Calculated properties

With DFT-r2SCAN, we obtain for HfTi₅C₃N₃ (P4mm) a DOS near E_F (about ±0.4 eV) of 0.315 states/eV per atom.
Calculations on Mn3Ga4 (R-3m) with DFT-PBEsol yield a DOS near E_F (about ±0.4 eV) of 0.600 states/eV per atom, a spin polarization near the Fermi level of -43.79 % and a maximum local spin moment of 2.501 μ_B.
Calculations on Mo4Rh2AlNi (P4/mmm) with PET-OMat-S (machine-learned potential) yield a ΔE_mix vs. P4/mmm Mo₂RhAl and P4/mmm Mo₂RhNi of -21.13 meV/atom.
With DFT-PBEsol, we obtain for LuCo₂Ge₂ (I4/mmm) a DOS near E_F (about ±0.2 eV) of 0.589 states/eV per atom.
Calculations on USiSe (I4/mmm) with DFT-HSE06 yield a calculated band gap of 0.0 eV.
With r2SCAN+rVV10, we obtain for the (11-20) surface of Sc4IrCoNi2 (R-3m) (8.9 Å film) a surface energy of 1.8 J/m2.
With DFT-r2SCAN, we obtain for a neutral He interstitial in LaSnBi2 (P4/mmm) (32-atom cell) a largest atomic shift in the host crystal of 0.320 Å.
With PET-OMAD-S (machine-learned potential), we obtain for Ca₅Pd₄Au (P4/mmm) an enthalpy of formation of -0.6 eV per atom.
Calculations on PtNi2Cu3 (Cm) with MACE-MPA-0 (machine-learned potential) yield a volume of 12 Å³/atom.
Calculations on the (010) surface of Ga2SSeTe (Cm) (7.8 Å film) with DFT-r2SCAN yield a calculated minimum direct band gap of 2.134 eV.
With DFT-PBEsol, we obtain for iridium at the cobalt position (next to 6 Co) in TiTa₃Co₇Cu (P3m1) (substitution level 1/21) an energy of substitution of -0.3 eV.
Calculations on MgSc₅N₆ (C2/m) with DFT-r2SCAN yield a cell parameter a of 5.495 Å, a b-axis lattice constant of 9.514 Å, a unit-cell edge length c of 5.493 Å, a density ρ of 4.088 g/cm³, a mean nearest-neighbor separation of 2.220 Å and a conventional unit cell angle β of 109.5 °.
With PET-OMat-S (machine-learned potential), we obtain for ScMn₂Al₅ (I4/mmm) an enthalpy of formation of -0.4 eV per atom.
Calculations on the (0 1 0) face of AgH₃NBr (P2₁/m) (14.8 Å thick) with DFT-HSE06 yield a surface energy of 0.1 J/m2.
With r2SCAN+rVV10, we obtain for the (1 0 1) face of ScCr₂Ga₄ (I4/mmm) (11.8 Å thick) (remark: doubtful) a work function φ of 4.7 eV.
With PET-OMat-S (machine-learned potential), we obtain for the (101̄0) face of Mg₂PdGa₃ (P6₃/mmc) (4.5 Å thick) a surface energy of 0.7 J/m2.
Calculations on La₂Fe₂SiGe₃ (Pm) with SevenNet-0 (machine-learned potential) yield a ΔE_mix vs. P21/m LaFeSi₂ and P21/m LaFeGe₂ of -27.09 meV/atom.
With DFT-PBEsol, we obtain for niobium at the molybdenum position in La₂MoO₅ (I4/m) (substitution level 1/4) (remark: doubtful: the cell isn't fully relaxed) a DOS near E_F (about ±0.4 eV) of 0.262 states/eV per atom, a spin polarization near the Fermi level of -15.97 %, a total spin moment m_s of the cell of 1.019 μ_B and a maximum local spin moment of 0.226 μ_B.
Calculations on a 2D slab of MnPtSe₄ (C2/m) (1L nanosheet) with PBEsol+SOC (remark: not the ground state) yield a maximum local spin moment of 3.042 μ_B and a max. abs. orbital moment on a single atom of 0.030 μ_B.
Calculations on the (001) surface of Au2Ag (I4/mmm) (12.3 Å film) with DFT-r2SCAN (remark: doubtful: the k-mesh, or the interpolation on it, may be too coarse) yield a DOS near E_F (about ±0.2 eV) of 0.285 states/eV per atom.
With DFT-HSE06, we obtain for the (1 1 0) face of Ta₅Mo₃ (P4/mmm) (6.8 Å thick) a DOS near E_F (about ±0.2 eV) of 0.702 states/eV per atom.
With r2SCAN+rVV10, we obtain for bismuth at the sulfur position (next to 3 Ti) in a sheet of ZrTi₂Sn₂S₁₀ (substitution level 1/30) (remark: doubtful) a work function φ of 5.5 eV.
Calculations on a neutral copper interstitial defect in VSn₃S₆Se₂ (Cm) (24-atom supercell, referenced to the pure elements) with DFT-PBEsol yield a formation energy of -1.0 eV.
Calculations on Ta₄Pt₄SiGe₃ (Pm) with DFT-PBEsol yield an enthalpy of formation of -0.5 eV per atom.